Calculated properties

Task: estimate the PBE result for the PtPdSi (101̄0) surface (P6̄2m, hexagonal) (22.4 Å film).
Answer: WF 4.82 eV

Q: What does WC give for the (101) surface of ThCr2Si2-type SrCo2P2 (I4/mmm) (10.6 Å film)?
A: The WF is 4.17 eV.

Q: What does r²SCAN+rVV10 give for the TiS (112̄0) surface (P6̄m2, hexagonal) (4.9 Å film)?
A: The WF is 3.89 eV.

Task: estimate the PBEsol result for a substitutional iodine impurity at the tellurium site (I(Te)) (next to 2 Bi and 1 Sb) in a sheet of BiSbTe₃ (1 in 12) (remark: doubtful).
Answer: WF 4.13 eV

Q: What does r2SCAN give for the CsSeO₄ (001) surface (I4₁/amd, tetragonal) (14.6 Å film)?
A: The WF is 7.66 eV.

Q: What does PBEsol give for the Mo₂Re (001) surface (Fmmm, orthorhombic) (13.2 Å film)?
A: The WF is 4.84 eV.

Q: What does PBE give for the (010) surface of HfTiSi2 (P21/m) (5.6 Å film)?
A: The WF is 3.94 eV.

Task: estimate the PBE result for the 211 MAX phase Zr₂CAl (101̄0) surface (14.2 Å film).
Answer: WF 3.71 eV

Q: What does PBE give for the Pb₄SnSe₅ (100) surface (I4/mmm, tetragonal) (6.4 Å film)?
A: The WF is 3.85 eV.

Q: What does PBE give for the (110) surface of NiFe (P4/mmm) (5.1 Å film)?
A: The WF is 4.33 eV.

Q: What does PBE give for the RuIr₆ (100) surface (C2/m, monoclinic) (4.2 Å film)?
A: The WF is 5.03 eV.

Task: estimate the PBEsol result for the PtPdAuIn (110) surface (Pmm2, orthorhombic) (4.8 Å film).
Answer: WF 4.93 eV

Q: What does PW91 give for the (100) surface of TiPdSi2 (Pmn21) (5.9 Å film)?
A: The WF is 4.58 eV.

Task: estimate the PBEsol result for the (001) surface of AuIn4 (Ccce) (6.4 Å film).
Answer: WF 4.03 eV

Q: What does PBE give for a substitutional niobium impurity at the zirconium site (Nb(Zr)) in a sheet of ordered Zr₀.₅Ti₀.₅Te₂ (25% Nb)?
A: The WF is 4.77 eV.

Task: estimate the PBEsol result for the SrPdCdGa₂ (100) surface (P4/nmm, tetragonal) (8.8 Å film).
Answer: WF 3.57 eV

Task: estimate the PBE result for the NbWSi₄ (100) surface (C2/m, monoclinic) (16.0 Å film).
Answer: WF 4.37 eV

Q: What does r²SCAN+SOC give for the LaB₅C (110) surface (P4mm, tetragonal) (8.8 Å film)?
A: The WF is 4.70 eV.

Q: What does WC give for the ZrN (112̄0) surface (P6₃/mmc, hexagonal) (11.1 Å film)?
A: The WF is 3.73 eV.
Experiment gives ZrN (Fm-3m) a work function of 3.9 eV.

Q: What does r2SCAN give for the ScVSi₄ (110) surface (F222, orthorhombic) (6.2 Å film)?
A: The WF is 3.90 eV.

Q: What does PBE give for the (100) surface of RuIrCo (Imm2) (6.7 Å film)?
A: The WF is 4.59 eV.

Q: What does r²SCAN+rVV10 give for the TaGe₂ (0001) surface (P6₂22, hexagonal) (4.5 Å film)?
A: The WF is 4.29 eV.

Task: estimate the r2SCAN result for the (010) surface of Sn2Si2Ge3C (Cm) (9.7 Å film).
Answer: WF 4.59 eV

Q: What does r2SCAN give for the AgCuAl₂ (112̄0) surface (R3m, rhombohedral) (5.8 Å film)?
A: The WF is 4.29 eV.

Task: estimate the PBE+D3(BJ) result for a (111) film of SrBi3 (about 12 Å thick, with P for the outermost Bi).
Answer: WF 3.73 eV

Task: estimate the PW91 result for the In₂GaTe₃ (100) surface (Immm, orthorhombic) (8.7 Å film).
Answer: WF 4.68 eV

Q: What does PBE give for the (100) surface of VW (Cmmm) (9.3 Å film)?
A: The WF is 4.01 eV.

Q: What does PBEsol give for the WMoN (110) surface (P2/m, monoclinic) (9.9 Å film)?
A: The WF is 4.18 eV.

Task: estimate the PBEsol+SOC result for the (11-20) surface of PtAg (P-6m2) (7.0 Å film).
Answer: WF 4.50 eV

Task: estimate the PBEsol result for the TiCrP (101̄0) surface (P6̄2m, hexagonal) (11.0 Å film) (remark: doubtful).
Answer: WF 4.11 eV

Q: What does PBEsol give for the CeCo₂Si₂ (100) surface (I4/mmm, tetragonal) (5.8 Å film)?
A: The WF is 4.02 eV.

Task: estimate the optB88-vdW result for the (100) surface of CoNiAl2 (P21) (13.7 Å film).
Answer: WF 4.49 eV